| Crystal | Symmetry | System | Functional | Remark | Result |
|---|---|---|---|---|---|
| ZrSeTe | P3m1 | atomically thin sheet, 1 layer thick | PBE+D3(BJ) | - | density of electronic states g(E) within roughly 0.2 eV on either side of the Fermi level 0.264 states/eV per atom |
| CrPI | R3m | - | rev-vdW-DF2 | - | density of electronic states g(E) within roughly 0.2 eV on either side of the Fermi level 0.615 states/eV per atom; mean Fermi velocity ⟨v_F⟩ 2.401 10⁵ m/s; spin polarization P close to the Fermi level 97.63 %; highest spin magnetic moment among all atomic sites 2.237 μ_B |
| (010)-oriented Pd₄Ni₂Si₃ surface | Amm2 | film 15.9 angstroms in thickness | PBEsol | - | density of electronic states g(E) within roughly 0.2 eV on either side of the Fermi level 0.276 states/eV per atom |
| (010)-oriented VW₂N₃ surface | Amm2 | film 4.3 angstroms in thickness | PBE | - | density of electronic states g(E) within roughly 0.2 eV on either side of the Fermi level 0.679 states/eV per atom |
| TaAsP | C2/m | (010) surface, 10.0 Å film | PBEsol | - | density of electronic states g(E) within roughly 0.2 eV on either side of the Fermi level 0.286 states/eV per atom |
| (110)-oriented cubic lutetium dihydride surface | - | film 3.5 angstroms in thickness | PBE | - | density of electronic states g(E) within roughly 0.2 eV on either side of the Fermi level 0.276 states/eV per atom |
| ZrMo₂S₆ | Cm | atomically thin sheet, number of layers: 2 | PBE+D3(BJ) | - | density of electronic states g(E) within roughly 0.2 eV on either side of the Fermi level 0.584 states/eV per atom |
| GeSSe | P2/m | atomically thin sheet, number of layers: 2 | PBE+D3(BJ) | doubtful | density of electronic states g(E) within roughly 0.2 eV on either side of the Fermi level 0.130 states/eV per atom |
| CrMnAs₂ | - | slab cut parallel to the (010) plane, thickness: approx. 12 Å, indexing: ordered cell, substitution: Fe for outermost Cr | PBEsol | - | density of electronic states g(E) within roughly 0.2 eV on either side of the Fermi level 0.710 states/eV per atom; spin polarization P close to the Fermi level -15.79 % |
| fully lithiated graphite (LiC₆) | - | (10-10)-oriented surface, film 3.7 angstroms in thickness | optB88-vdW | - | density of electronic states g(E) within roughly 0.2 eV on either side of the Fermi level 0.184 states/eV per atom |
| (100)-oriented TaW surface | Cmmm | film 8.0 angstroms in thickness | PBE | - | density of electronic states g(E) within roughly 0.2 eV on either side of the Fermi level 0.993 states/eV per atom |
| CoNiGeSi | Pmc21 | - | PBEsol | - | density of electronic states g(E) within roughly 0.2 eV on either side of the Fermi level 0.352 states/eV per atom |